DFT results

According to r²SCAN, TlLuTe₂ in R3̄m, #166 has an electronic permittivity by r2SCAN of 9.05.
According to r²SCAN, NaBiSe2 in R-3m has an electronic permittivity by r2SCAN of 9.24.